Calculated properties

WC run on LiPdSn2 in Fm-3m, cell parameters taken from LiPdGa2 finished: near-Fermi-level density of states (DOS, window half-width ≈ 0.2 eV) = 0.341 states/eV per atom, mean magnitude of the group velocity on the Fermi surface = 8.283 10⁵ m/s
GGA-PBE run on ordered Hf0.25Ti0.75O2 in P2/m finished: theoretical bandgap = 1.97 eV
GGA-PBEsol run on ordered Hf0.75Ti0.25B in Cmmm, P = 9 GPa finished: cell volume per atom = 12.6 Å3/atom
GGA-PBE run on TiIn in Pm-3m (remark: doubtful) finished: net magnetic moment μ = 0.19 μB per atom
GGA-PBE run on HfNbO4 in I-4m2 finished: near-Fermi-level density of states (DOS, window half-width ≈ 0.2 eV) = 0.750 states/eV per atom
GGA-PBE run on NiSnNb2O8 in C2/m, +0.5% biaxial strain parallel to (001) (remark: doubtful) finished: CBM effective mass = 5.66 m₀
LDA run on WMoSe2Te2 in P3m1, P = 1 GPa finished: CBM effective mass = 0.44 m₀
MACE-MPA-0 (machine-learned potential) run on ordered Sn0.5Si0.5O2 in Cmmm, (010) biaxial strain, ε∥ = +1.5%, ε⊥ = 0 finished: strain energy per atom = 9.596 meV per atom, average of the two in-plane principal stresses (tension taken as positive) = 9.644 GPa
HSEsol run on 1T-PtSe2 in P-3m1, on the lattice of PtS2 finished: theoretical bandgap = 0.00 eV [observed: PtSe2 (1T, P-3m1): band gap 0.62 eV (film, bilayer, scanning tunneling spectroscopy)]
MACE-MPA-0 (machine-learned potential) run on Pt4NiAl3 in P3m1 finished: single-crystal elastic constant C44 = 60.89 GPa
PET-OMAD-S (machine-learned potential) run on Sn2PbSi in R3m finished: bulk modulus B = 42 GPa
PET-OMAD-S (machine-learned potential) run on PbTiN2 in P4/nmm finished: cell volume per atom = 14.0 Å3/atom
r²SCAN+rVV10 run on SbB5N6 in P-6m2 finished: near-Fermi-level density of states (DOS, window half-width ≈ 0.4 eV) = 0.150 states/eV per atom
PET-OMat-S (machine-learned potential) run on titanium(IV) carbide in P6_3/mmc, -2% biaxial strain parallel to (10-10) finished: strain energy per atom = 10.20 meV per atom, average of the two in-plane principal stresses (tension taken as positive) = -6.821 GPa
GGA-PBEsol run on GdGa3B3 in R3m finished: largest atomic spin magnetic moment = 6.608 μ_B
PBE+D3(BJ) run on tin monocarbide in P6_3/mmc (remark: doubtful) finished: cell length c = 8.047 Å